Calculated properties

crystal  system  functional  calculated smallest direct gap [eV]
SnBi2Te4  two-dimensional structure, fixed GeBi2Te4 cell  WC  0.932